When one impact of a neutral 25 eV Ar atom on single-layer WS2 (at normal incidence, aiming point 0.1 Å from the center of the largest gap between surface atoms, line of incidence 1.73 and 1.87 Å from two surface S atoms, substrate at 0 K, depths relative to the highest substrate atom, positive into the substrate) is calculated with r2SCAN molecular dynamics (remark: one trajectory, not a mean), the distance from the projectile to its nearest atom (at 1.2 fs) is 3.70 Å, the distance from the projectile to its nearest atom (at 7.1 fs) is 3.14 Å, the distance from the projectile to its nearest atom (at 13.1 fs) is 2.63 Å, the distance from the projectile to its nearest atom (at 19.3 fs) is 2.22 Å, the distance from the projectile to its nearest atom (at 26.5 fs) is 2.01 Å and the distance from the projectile to its nearest atom (at 39.7 fs) is 2.22 Å.